DFT results

Task: estimate the RPBE on r2SCAN+rVV10 geometries result for one Zr atom on free-standing pristine monolayer 1T-SnS2 (remark: not checked against measurements; assumes that the spin changes freely).
Answer: energy barrier for passing through the monolayer from its lowest-energy site 3.66 eV

Q: What does HSE06+rVV10 on r2SCAN+rVV10 geometries give for one Rh adatom on freestanding perfect 1H-MoS$_2$ monolayer with the in-plane lattice expanded by 6% biaxially (remark: not checked against measurements)?
A: The energy barrier for passing through the monolayer from its lowest-energy site is 1.57 eV.

Q: What does rev-vdW-DF2 on r2SCAN+rVV10 geometries give for one Rh atom on free-standing monolayer 1H-WS2 with one W vacancy (remark: not checked against measurements; leaving the opening costs more)?
A: The energy barrier for passing through the monolayer from its lowest-energy site is 3.65 eV.

Task: estimate the RPBE on r2SCAN+rVV10 geometries result for one ruthenium atom on free-standing monolayer 1H-WS$_2$ with one tungsten vacancy (remark: not checked against measurements; leaving the opening costs more).
Answer: energy barrier for passing through the monolayer from its lowest-energy site 4.78 eV

Task: estimate the RPBE on r2SCAN+rVV10 geometries result for one Pd atom on free-standing monolayer 1H-MoS2 with one Mo vacancy (remark: not checked against measurements; leaving the opening costs more).
Answer: energy barrier for passing through the monolayer from its lowest-energy site 0.34 eV

Task: estimate the rev-vdW-DF2 on r2SCAN+rVV10 geometries result for one Ga atom on a substrate-free 1T-SnS$_2$ single layer with an isolated S vacancy in the upper atomic plane of S (remark: not checked against measurements).
Answer: energy barrier for passing through the monolayer from its lowest-energy site 1.97 eV

Task: estimate the r2SCAN+rVV10 result for one Fe atom on free-standing monolayer GaS with one S vacancy in the upper face (remark: not checked against measurements; leaving the opening costs more).
Answer: energy barrier for passing through the monolayer from its lowest-energy site 3.02 eV

Task: estimate the r2SCAN+rVV10 result for one Ga atom on free-standing monolayer 1T-PtS2 with one S vacancy in the upper face (remark: not checked against measurements; a lower state that displaces an atom of the sheet isn't counted).
Answer: energy barrier for passing through the monolayer from its lowest-energy site 1.73 eV

Q: What does r2SCAN+rVV10 give for single Mn atom on freestanding h-BN monolayer with a 21.8° tilt grain boundary of pentagon-heptagon (5-7) pairs containing N-N bonds (remark: not checked against measurements)?
A: The energy barrier for passing through the monolayer from its lowest-energy site is 1.86 eV.

Q: What does r2SCAN+rVV10 give for single Al adatom on a free-standing pristine 1H-MoTe$_2$ monolayer (remark: not checked against measurements)?
A: The energy barrier for passing through the monolayer from its lowest-energy site is 2.00 eV.

Q: What does RPBE on r2SCAN+rVV10 geometries give for one bismuth atom on free-standing monolayer 1H-WSe$_2$ with one tungsten vacancy (remark: not checked against measurements; assumes that the spin changes freely; leaving the opening costs more)?
A: The energy barrier for passing through the monolayer from its lowest-energy site is 2.22 eV.

Task: estimate the r2SCAN+rVV10 on rev-vdW-DF2 geometries result for single Mo adatom on a free-standing pristine 1H-TaS$_2$ monolayer (remark: not checked against measurements; noisy, as this method makes the sheet falsely magnetic).
Answer: energy barrier for passing through the monolayer from its lowest-energy site 2.51 eV

Task: estimate the HSE06+rVV10 on r2SCAN+rVV10 geometries result for one hafnium atom on free-standing monolayer 1H-MoSe$_2$ with one molybdenum vacancy (remark: not checked against measurements; leaving the opening costs more).
Answer: energy barrier for passing through the monolayer from its lowest-energy site 7.07 eV

Q: What does RPBE on rev-vdW-DF2 geometries give for single Ru adatom on a free-standing pristine 1H-TaS$_2$ monolayer (remark: not checked against measurements)?
A: The energy barrier for passing through the monolayer from its lowest-energy site is 3.03 eV.

Q: What does r2SCAN+rVV10 give for Ru adatom on a free-standing 1H-MoSe$_2$ monolayer with two neighbouring V_Se2 column vacancies, top and bottom Se missing in each (remark: not checked against measurements; leaving the opening costs more)?
A: The energy barrier for passing through the monolayer from its lowest-energy site is 1.05 eV.

Task: estimate the r2SCAN+rVV10 result for Ir adatom on a free-standing 1H-MoS$_2$ monolayer with two neighbouring V_S2 column vacancies, top and bottom S missing in each (remark: not checked against measurements; assumes that the spin changes freely; leaving the opening costs more).
Answer: energy barrier for passing through the monolayer from its lowest-energy site 0.82 eV

Task: estimate the RPBE on r2SCAN+rVV10 geometries result for one Co atom on a substrate-free 1T-SnS$_2$ single layer with an isolated S vacancy in the upper atomic plane of S (remark: not checked against measurements).
Answer: energy barrier for passing through the monolayer from its lowest-energy site 2.44 eV

Q: What does HSE06+rVV10 on r2SCAN+rVV10 geometries give for one Ru atom on a substrate-free 1T-TiS$_2$ single layer with an isolated S vacancy in the upper atomic plane of S (remark: not checked against measurements; a lower state that displaces an atom of the sheet isn't counted)?
A: The energy barrier for passing through the monolayer from its lowest-energy site is 1.69 eV.

Q: What does rev-vdW-DF2 on r2SCAN+rVV10 geometries give for one Zn atom on a substrate-free 1T-SnS$_2$ single layer with an isolated S vacancy in the upper atomic plane of S (remark: not checked against measurements; may not be converged; a lower state that displaces an atom of the sheet isn't counted)?
A: The energy barrier for passing through the monolayer from its lowest-energy site is 1.80 eV.

Task: estimate the r2SCAN+rVV10 result for one Co atom on free-standing pristine monolayer 1H-WSe2, at 2% biaxial tension (remark: not checked against measurements).
Answer: energy barrier for passing through the monolayer from its lowest-energy site 0.97 eV

Task: estimate the r2SCAN+rVV10 result for one titanium atom on an unsupported 1T-TiS$_2$ monolayer with two sulfur vacancies, one on each side, at the closest possible distance (remark: not checked against measurements; the empty opening is metastable).
Answer: energy barrier for passing through the monolayer from its lowest-energy site 1.04 eV

Task: estimate the r2SCAN+rVV10 result for one Mg atom on a perfect GaSe monolayer without a substrate (remark: not checked against measurements).
Answer: energy barrier for passing through the monolayer from its lowest-energy site 1.94 eV

Task: estimate the HSE06+rVV10 on r2SCAN+rVV10 geometries result for one bismuth atom on free-standing monolayer 1H-MoTe$_2$ with one molybdenum vacancy (remark: not checked against measurements; leaving the opening costs more).
Answer: energy barrier for passing through the monolayer from its lowest-energy site 2.33 eV

Task: estimate the HSE06+rVV10 on r2SCAN+rVV10 geometries result for one Pt atom on a perfect GaS monolayer without a substrate (remark: not checked against measurements).
Answer: energy barrier for passing through the monolayer from its lowest-energy site 2.68 eV

Q: What does rev-vdW-DF2 on r2SCAN+rVV10 geometries give for one lithium atom on free-standing monolayer 1H-WSe$_2$ with one tungsten vacancy (remark: not checked against measurements; leaving the opening costs more)?
A: The energy barrier for passing through the monolayer from its lowest-energy site is 0.94 eV.

Q: What does r2SCAN+rVV10 give for single Ir atom on S-deficient freestanding monolayer GaS, one S atom removed from the top surface (remark: not checked against measurements; the highest hop lies on one face, not in the crossing)?
A: The energy barrier for passing through the monolayer from its lowest-energy site is 6.07 eV.

Task: estimate the HSE06+rVV10 on r2SCAN+rVV10 geometries result for one Al adatom on free-standing monolayer 1H-MoS$_2$ with a 21.8° pentagon/heptagon tilt grain boundary (Mo-Mo bonded) (remark: not checked against measurements; the top is a crossing of two electronic states; assumes that the spin changes freely; leaving the opening costs more).
Answer: energy barrier for passing through the monolayer from its lowest-energy site 0.58 eV

Task: estimate the rev-vdW-DF2 on r2SCAN+rVV10 geometries result for Nb adatom on a free-standing 1H-MoS$_2$ monolayer with two neighbouring V_S2 column vacancies, top and bottom S missing in each (remark: not checked against measurements; leaving the opening costs more; a lower state that displaces an atom of the sheet isn't counted).
Answer: energy barrier for passing through the monolayer from its lowest-energy site 2.19 eV

Q: What does rev-vdW-DF2 on r2SCAN+rVV10 geometries give for single Zn atom on S-deficient freestanding monolayer GaS, one S atom removed from the top surface (remark: not checked against measurements; a lower state that displaces an atom of the sheet isn't counted)?
A: The energy barrier for passing through the monolayer from its lowest-energy site is 1.22 eV.

Q: What does HSE06+rVV10 on r2SCAN+rVV10 geometries give for one Cu atom on a perfect GaSe monolayer without a substrate (remark: not checked against measurements)?
A: The energy barrier for passing through the monolayer from its lowest-energy site is 1.06 eV.

Q: What does HSE06+rVV10 on r2SCAN+rVV10 geometries give for one tungsten atom on free-standing monolayer 1H-MoTe$_2$ with one molybdenum vacancy (remark: not checked against measurements; leaving the opening costs more)?
A: The energy barrier for passing through the monolayer from its lowest-energy site is 7.79 eV.

Task: estimate the HSE06+rVV10 on r2SCAN+rVV10 geometries result for one tin atom on free-standing monolayer 1H-MoSe$_2$ with one molybdenum vacancy (remark: not checked against measurements; leaving the opening costs more).
Answer: energy barrier for passing through the monolayer from its lowest-energy site 2.26 eV